Calculated properties

PBE0-D3(BJ)//ωB97X-D3(BJ) gives gaseous BO2 (name: boron dioxide) (remark: this method's mean absolute error is over its lab check's limit) an electron affinity E(optimized neutral) − E(optimized anion) of 4.17 eV.
LDA predicts that rutile TiO2 with 1 Be for Ti and 1 interstitial Be in 8 formula units (lowest arrangement found, stress-free, space group P1, the ideal rutile cell's axes a ≤ b, single domain at 0 K and fixed strain) (remark: the same calculation in r2SCAN+rVV10 missed its lab check; the rutile cell is partly reconstructed; a very soft mode makes the permittivity uncertain along one axis; the cell is polar, so this may be a frozen ferroelectric's response; undoped rutile TiO2 comes out much too soft) has a directionally averaged static relative permittivity ε<sub>r</sub> of 162, a total (electronic + ionic) dielectric constant along a of 189, a static relative permittivity along the b axis of 236 and a zero-frequency relative permittivity for E ∥ c of 61.4.
DLPNO-CCSD(T)/CBS//B3LYP-D4 plus ωB97M-V/SMD solvation gives the aqueous reaction Si(NH<sub>2</sub>)<sub>3</sub>-NH<sub>2</sub> + HF<sub>2</sub>⁻ (Si–N scission, SiN_x cluster model) (associative attack at 1 molar etchant, with 3 more water molecules included explicitly) (remark: this method missed its lab check; the change with temperature is unreliable; ωB97M-V's Si-N barriers are far below those from measured etch rates) a decadic logarithm of the Eyring–Polanyi rate per bond in s⁻¹ at 80 °C with etchant at 1 mol dm⁻³ of 5.7.
r²SCAN+rVV10 predicts that a substrate-free ZrO<sub>2</sub> film 8 cation layers thick, cut parallel to the (110) plane of the monoclinic P21/c crystal (pristine surfaces, ε<sub>biaxial</sub> = +3%) (remark: not checked against measurements) has a mean interplanar spacing of cation planes 1 and 2 over both film surfaces, indexed from each surface inwards of 1.171 angstrom, a mean interplanar spacing of cation planes 2 and 3 over both film surfaces, indexed from each surface inwards of 2.300 angstrom, a mean interplanar spacing of cation planes 3 and 4 over both film surfaces, indexed from each surface inwards of 1.351 angstrom and a mean interplanar spacing of cation planes 4 and 5 over both film surfaces, indexed from each surface inwards of 2.199 angstrom.
r²SCAN+rVV10 predicts that anion-doped polar o-Hf<sub>0.5</sub>Zr<sub>0.5</sub>O<sub>2</sub> with 9.38% of the anion sites occupied by N and 4.69% of the O sites vacant as charge compensation (cell and ions relaxed to zero stress, single Hf<sub>16</sub>Zr<sub>16</sub>O<sub>55</sub>N<sub>6</sub> SQS cell) (remark: a more distorted form of the stress-free polar phase is lower) has a mean Born dynamical charge of Hf of 5.20 e, a mean Born dynamical charge of Zr of 5.22 e, a mean Born dynamical charge of O of -2.67 e and a mean Born dynamical charge of N of -3.28 e.
LAK + defect scattering theory gives a Cl interstitial in Al<sub>2</sub>La (space group Fd-3m) (remark: not checked against measurements) a dρ_0/dc (c → 0) of 41.2 μΩ cm per at.%.
harmonic transition-state theory on rev-vdW-DF2 predicts that the dissociation of adsorbed ZnCl<sub>2</sub> into adsorbed ZnCl and Cl on W(110) (remark: this method missed its lab check on barriers; no saddle was found on the path; a reactant or product has no intact minimum) has a log10 of the backward rate constant in site⁻¹ s⁻¹ at 300 °C and unit coverages of 6.3.
r²SCAN on r²SCAN+rVV10 geometries predicts that intact adsorbed RuO4 on monoclinic HfO<sub>2</sub>(-111) hydroxylated to 2.3 bridged and 2.3 terminal OH groups/nm² (adsorbate coverage of 0.76 per nm²) has an adsorbate-induced VL shift vs. the surface before adsorption of 0.22 eV.
r2SCAN gives Si replacing In, plus added H, near the interface of an amorphous Al<sub>2</sub>O<sub>3</sub> layer on amorphous In<sub>3</sub>GaZn<sub>2</sub>O<sub>8</sub> (z = 2.3 Å into amorphous In<sub>3</sub>GaZn<sub>2</sub>O<sub>8</sub>, with z = 0 at interface 1) (remark: one site in one model; this method missed its lab check) a r(O-H) at charge +2 of 0.987 angstrom, an oxygen–hydrogen harmonic stretching wavenumber, charge state +2 of 3269 cm^-1, an anharmonic O-H stretch LVM frequency, charge state +2 of 2960 cm^-1, a harmonic O-D stretch wavenumber at charge state +2 of 2380 cm^-1 and an anharmonic stretch wavenumber of the O-D bond, charge +2 of 2217 cm^-1.
PBEsol (partly with r²SCAN force constants) + T-matrix and Boltzmann transport predicts that C-site Au in 4H-CSi (4H, hexagonal carbon site, +1 charge state, defect density 1e20 cm⁻³, electron-phonon scattering neglected) (remark: the same calculation in r2SCAN missed its lab check on dopants that give free carriers; the defect's scattering is probably a little low; from a small supercell, whose images affect the defect strongly) has a lattice thermal conductivity perpendicular to the c axis at 300 K of 83.8 W m-1 K-1 and a κ<sub>ph</sub>(300 K) along c of 77.7 W m-1 K-1.
optB88-vdW//r²SCAN+rVV10 gives the reaction Ru(tmm)(CO)3 → Ru(tmm)(CO)2* + CO (Ru(tmm)(CO)3 = tricarbonyl(trimethylenemethane)ruthenium) at a full inhibitor layer of butanoic acid (bound by nPrCOOH + NH2* → C4H7O2* + NH3; 4.3 per nm²) on a-Si<sub>3</sub>N<sub>4</sub> with 4.3 NH<sub>2</sub>/nm² and 4.3 NH/nm² (cell footprint 1.16 nm²) (remark: not checked against measurements; from a constrained structure, not a true saddle; its edge-sharing tetrahedra may be unusually reactive; one patch of a glass that a learned potential made; the slab has a lower form) an apparent activation energy relative to the separated reactants of 2.80 eV, a barrier height measured from the adsorbed state of 3.57 eV and a shift of the transition-state energy by the inhibitor, inhibited less uninhibited surface, each at its best site of 2.09 eV.
scalar-relativistic Hartree-Fock gives a single gas-phase pair of neutral K and Co atoms (for the lowest-energy unrestricted determinant found) (remark: unlike r2SCAN's) a 2M_S at R = 1.2 Å of 2, a 2M_S at R = 1.3 Å of 2, a 2M_S at R = 1.4 Å of 2, a 2M_S at R = 1.5 Å of 2, a 2M_S at R = 2.2 Å of 4 and a 2M_S at R = 2.4 Å of 4.